Simulation summary

junction between β-Al0.25In0.25Ga1.5O3 and β-Al1.5In0.25Ga0.25O3, strained to β-Ga2O3 (010) | a dielectric-dependent hybrid + spin-orbit coupling (remark: this method failed a lab check: barrier for holes) | valence band offset Ev(β-Al0.25In0.25Ga1.5O3) − Ev(β-Al1.5In0.25Ga0.25O3): 0.201 eV
junction between CaSn0.5Ge0.5O3 and PbTiO3, strained to CaTiO3 (001) | a dielectric-dependent hybrid + spin-orbit coupling | valence band offset Ev(CaSn0.5Ge0.5O3) − Ev(PbTiO3): -2.10 eV | theoretical bandgap of CaSn0.5Ge0.5O3: 5.02 eV | theoretical bandgap of PbTiO3: 2.16 eV
junction between In0.0625Al0.125Ga0.8125N and AlN, strained to AlN (0001) | HSE06 + spin-orbit coupling (remark: this method failed a lab check: barrier for holes) | valence band offset Ev(In0.0625Al0.125Ga0.8125N) − Ev(AlN): 0.908 eV
junction between β-Al0.25In0.25Ga1.5O3 and β-Al0.75In0.5Ga0.75O3, strained to β-Ga2O3 (001) | a dielectric-dependent hybrid + spin-orbit coupling (remark: this method failed a lab check: barrier for holes) | valence band offset Ev(β-Al0.25In0.25Ga1.5O3) − Ev(β-Al0.75In0.5Ga0.75O3): -0.107 eV
junction between Ca0.5Pb0.5SnO3 and AgNbO3, strained to SrTiO3 (001) | a dielectric-dependent hybrid + spin-orbit coupling | valence band offset Ev(Ca0.5Pb0.5SnO3) − Ev(AgNbO3): 0.0657 eV | theoretical bandgap of Ca0.5Pb0.5SnO3: 3.51 eV | theoretical bandgap of AgNbO3: 2.18 eV
junction between K0.5Na0.5NbO3 and AgTa0.25Nb0.75O3, strained to K0.5Na0.5NbO3 (001) | a dielectric-dependent hybrid + spin-orbit coupling | valence band offset Ev(K0.5Na0.5NbO3) − Ev(AgTa0.25Nb0.75O3): -0.649 eV | theoretical bandgap of K0.5Na0.5NbO3: 3.07 eV | theoretical bandgap of AgTa0.25Nb0.75O3: 2.44 eV
junction between In0.1875Ga0.8125P and Si0.09375Ge0.90625, strained to In0.125Ga0.875P (110) | HSE06 + spin-orbit coupling | valence band offset Ev(In0.1875Ga0.8125P) − Ev(Si0.09375Ge0.90625): -1.13 eV | theoretical bandgap of In0.1875Ga0.8125P: 2.13 eV | theoretical bandgap of Si0.09375Ge0.90625: 0.536 eV
ZnO/Cd0.1875Zn0.8125O on ZnO(10−10) | HSE06 + spin-orbit coupling (remark: this method failed a lab check: barrier for holes) | valence band offset Ev(ZnO) − Ev(Cd0.1875Zn0.8125O): -0.0906 eV
junction between BaTiO3 and AgNbO3, strained to Y0.5Bi0.5ScO3 (001) | a dielectric-dependent hybrid + spin-orbit coupling | valence band offset Ev(BaTiO3) − Ev(AgNbO3): -0.561 eV | theoretical bandgap of BaTiO3: 3.20 eV | theoretical bandgap of AgNbO3: 2.25 eV
In0.4375Ga0.5625As0.6875P0.3125/In0.4375Al0.5625P on GaAs(001) | HSE06 + spin-orbit coupling | valence band offset Ev(In0.4375Ga0.5625As0.6875P0.3125) − Ev(In0.4375Al0.5625P): 0.798 eV | theoretical bandgap of In0.4375Ga0.5625As0.6875P0.3125: 1.14 eV
junction between Ge and GaAs0.6875Sb0.3125, strained to GaAs (110) | HSE06 + spin-orbit coupling | valence band offset Ev(Ge) − Ev(GaAs0.6875Sb0.3125): 0.122 eV | theoretical bandgap of Ge: 0.711 eV | theoretical bandgap of GaAs0.6875Sb0.3125: 0.940 eV
In0.375Ga0.625N/In0.1875Ga0.8125N on In0.375Ga0.625N(10−10) | HSE06 + spin-orbit coupling (remark: this method failed a lab check: barrier for holes) | valence band offset Ev(In0.375Ga0.625N) − Ev(In0.1875Ga0.8125N): 0.00785 eV
junction between Cd0.25Zn0.75O and Mg0.375Zn0.625O, strained to ZnO (10−10) | HSE06 + spin-orbit coupling (remark: this method failed a lab check: barrier for holes) | valence band offset Ev(Cd0.25Zn0.75O) − Ev(Mg0.375Zn0.625O): 0.415 eV
junction between GaAs0.6875P0.3125 and Zn0.4375Cd0.5625S, strained to Ge (110) | HSE06 + spin-orbit coupling | valence band offset Ev(GaAs0.6875P0.3125) − Ev(Zn0.4375Cd0.5625S): 1.41 eV | theoretical bandgap of GaAs0.6875P0.3125: 1.51 eV | theoretical bandgap of Zn0.4375Cd0.5625S: 2.50 eV
Al0.25Ga0.75N/In0.125Ga0.875N on GaN(0001) | HSE06 + spin-orbit coupling (remark: this method failed a lab check: barrier for holes) | valence band offset Ev(Al0.25Ga0.75N) − Ev(In0.125Ga0.875N): -0.317 eV
In0.3125Ga0.6875N/In0.0625Al0.9375N on In0.0625Ga0.9375N(0001) | HSE06 + spin-orbit coupling (remark: this method failed a lab check: barrier for holes) | valence band offset Ev(In0.3125Ga0.6875N) − Ev(In0.0625Al0.9375N): 0.829 eV